the Ti3Al(20-21)/cubic CdS(110) interface was studied in r²SCAN+rVV10 (remark: this method failed a lab check: work of separation), where its work per unit area to separate the interface into two free surfaces equals 2.25 J m⁻².
the RbSmS2(10-14)/polar orthorhombic ZrO2(110) interface was studied in r²SCAN+rVV10, where its work per unit area to separate the interface into two free surfaces equals 0.93 J m⁻², its d_min (film–substrate) equals 2.22 Å and its interfacial dipole equals 0.29 eV.
R3m NiS(10-11) on R-3m RbPrSe2(10-14) was studied in r²SCAN+rVV10 (remark: this method failed a lab check: work of separation), where its work per unit area to separate the interface into two free surfaces equals 0.49 J m⁻².
the NdGaO3(100)/SiC(110) (F-43m) interface was studied in r²SCAN+rVV10, where its work per unit area to separate the interface into two free surfaces equals 3.74 J m⁻², its d_min (film–substrate) equals 1.67 Å and its interfacial dipole equals -0.96 eV.
Within r²SCAN+rVV10, the ScPt3(111)/MgCu2(111) interface is found to have a work per unit area to separate the interface into two free surfaces of 3.71 J m⁻², a d_min (film–substrate) of 2.57 Å and a junction contact potential of 0.40 eV.
Cu(111) on HfO2(100) (polar orthorhombic hafnia structure) was studied in r²SCAN+rVV10 (remark: this method failed a lab check: a work of adhesion's change between two substrates), where its reversible work per unit area to separate the interface into two free surfaces equals 0.97 J m⁻², its effective work of adhesion min(W_sep, 2γ_metal) equals 0.97 J m⁻² and its contact angle θ equals 118 degrees.
Within r²SCAN+rVV10, the Zr2Si(101)/Pt2B(0001) interface is found to have a work per unit area to separate the interface into two free surfaces of 4.20 J m⁻², a d_min (film–substrate) of 2.39 Å and a junction contact potential of -2.09 eV.
Within r²SCAN+rVV10, Ag(001) on V-ended V3Si(001) (A15 structure) is found to have a reversible work per unit area to separate the interface into two free surfaces of 2.56 J m⁻², an effective work of adhesion min(W_sep, 2γ_metal) of 2.56 J m⁻², a contact angle θ of 12 degrees and a metal–substrate distance of 1.39 Å.
Within r²SCAN+rVV10, the LaOBr(001)/Lu2O3(110) interface is found to have a work per unit area to separate the interface into two free surfaces of 0.32 J m⁻², a d_min (film–substrate) of 3.10 Å and an interfacial dipole of -0.10 eV.
Within r²SCAN+rVV10, the SrAgP(10-12)/Cs2S(001) interface is found to have a work per unit area to separate the interface into two free surfaces of 0.68 J m⁻², a d_min (film–substrate) of 2.53 Å and an interfacial dipole of 1.96 eV.
Within r²SCAN+rVV10, the Nb5Si3(110)/PtSb(10-10) interface is found to have a work per unit area to separate the interface into two free surfaces of 2.90 J m⁻², a d_min (film–substrate) of 2.34 Å and a junction contact potential of -0.55 eV.
P21/c Ba2TiO4(10-1) on Fm-3m CsF(110) was studied in r²SCAN+rVV10, where its work per unit area to separate the interface into two free surfaces equals 0.85 J m⁻², its d_min (film–substrate) equals 2.67 Å and its interfacial dipole equals 1.78 eV.